DFT results

LAK gives LiMg5 [P-62m] a calculated E_gap of 0.0 eV.
PET-OMat-S (machine-learned potential) predicts that B19 IrW [Pmma] (under biaxial strain of +1.6% in the (001) plane, other dimensions fixed) (remark: without LO-TO splitting) has a highest-frequency Γ mode without LO–TO splitting of 174 1/cm.
SevenNet-l3i5 (machine-learned potential) predicts that RbBrF2 [R-3m] ((0001) biaxial strain, ε = -1.5%) (remark: doubtful: it relaxed to a cell whose proportions differ from the given one's by over 8%) has a lowest zone-center optical phonon frequency (negative if imaginary) of 56.95 1/cm.
r²SCAN+rVV10 gives PdSiS3 [C2/m] (uniaxial strain ε = -0.75% along [010]) a ΔE vs. the undeformed cell of 0.536 meV/atom and a uniaxial stress (tension positive) of -1.104 GPa.
DFT-r2SCAN predicts that Ti2BiKO6 [P4mm] (remark: without LO-TO splitting) has a highest-frequency Γ mode without LO–TO splitting of 771 1/cm.
PET-OMAD-S (machine-learned potential) gives CuSr2Ba [P4mm] a B0 of 16 GPa.
SevenNet-l3i5 (machine-learned potential) gives Ca4MgO5 [I4/m] (remark: without LO-TO splitting) a highest-frequency Γ mode without LO–TO splitting of 432 1/cm.
DFT-HSE06 predicts that KRhS2 [P-3m1] has a calculated E_gap of 2.3 eV.
DFT-r2SCAN gives In4S4TeSe [Imm2] a static dielectric constant of 8.
rVV10 predicts that Pt5Se6Te4 [P3m1] (pressurized to 0.5 GPa) (remark: without LO-TO splitting) has a highest-frequency Γ mode without LO–TO splitting of 189 1/cm.
HISS gives BiK2LiBr6 [R3] (remark: without LO-TO splitting) a highest-frequency Γ mode without LO–TO splitting of 194 1/cm.
DFT-PBEsol predicts that NiAl [Pmmn] (on the lattice of NiSi) has a density of electronic states g(E) within roughly 0.2 eV on either side of the Fermi level of 0.554 states/eV per atom and a ⟨vF⟩ of 4.791 10⁵ m/s.